First-principles data

| formula | space group | method | mean distance from the Y site to its 10 nearest neighbours [Å] |
|---|---|---|---|
| YC2 | C2/c | DFT-PBEsol | 2.622 |